Crystal	Space group	measured	Functional	Remark	Calculated band gap [eV]
monoclinic Ca2HoO6Ta	P21/c	-	r²SCANh	4f levels left out	5.50
orthorhombic HoLiPbSe3	Pnma	-	HSE06	4f levels left out	2.57
orthorhombic O6Pb2Pt	Pnnm	-	r2SCAN	-	0.24
monoclinic AlIn3N4	Cm	-	DD-RSH-CAM with spin-orbit coupling	-	1.53
melilite-type Be2F7LiNa2	-	-	HSE06	-	9.53
chalcopyrite CdP2Sn	I-42d	band gap 1.17 eV (chalcopyrite, direct, lowest interband transition A)	DD-RSH-CAM with spin-orbit coupling	-	1.16
rhombohedral NSY2	R-3m	-	r²SCANh	-	0.00
cubic AcCaHg2	Fm-3m	-	r²SCAN+rVV10	-	0.00
Y2PdSb2	R3m	-	r2SCAN	-	0.00
tetragonal CuGeInSe4	I-4	CuGeInSe4 (tetragonal): band gap 1.23 eV	r2SCAN	-	1.03
orthorhombic I3LiSn	Cmc21	-	HSE06+D3	-	2.44
orthorhombic BaO6Ta2	Pbam	BaO6Ta2 (orthorhombic): band gap 4.1 eV	r2SCAN	-	3.47